Q: What does GW (G0W0@r²SCAN) give for Na3PO2S2 (sodium phosphorodithioate) [Cm] (start: r²SCAN)?
A: The calculated Eg is 5.99 eV.

Q: What does hybrid DFT (HSE06) give for CuZrTaS5 [P2_1/m]?
A: The calculated Eg is 0.85 eV.

Q: What does r²SCAN+D4 give for Ti3Te2 [I4/mmm]?
A: The calculated Eg is 0.00 eV.

Task: estimate the DFT (r2SCAN) result for LuPdGe [P-62m].
Answer: calculated Eg 0.00 eV

Q: What does hybrid DFT (HSE06) give for Sr3Au2O6 [Pmmm]?
A: The calculated Eg is 3.44 eV.

Q: What does hybrid DFT (HSE06) give for TlYTe2 [R3m]?
A: The calculated Eg is 0.98 eV.

Task: estimate the hybrid DFT (HSE06) result for KLiBe2F6 [P1].
Answer: calculated Eg 9.99 eV

Task: estimate the r²SCAN+rVV10 result for Ti2PbC [P63/mmc].
Answer: calculated Eg 0.00 eV

When WS2 (R3m) is measured, the optical gap is 2.07 eV (3R).
Q: What does r²SCAN+D4 give for 3R-WS2 [R3m]?
A: The calculated Eg is 1.21 eV.

Q: What does hybrid DFT (HSE06) give for Si3P2S7 [C2]?
A: The calculated Eg is 3.53 eV.

When CsBa2SnS4Cl (α, monoclinic) is measured, the band gap is 2.6 eV.
Q: What does hybrid DFT (HSE06) give for CsBa2SnS4Cl [I4/mcm]?
A: The calculated Eg is 3.37 eV.

Task: estimate the hybrid DFT (HSE06) result for Rb4PbBr6 [R-3c].
Answer: calculated Eg 4.77 eV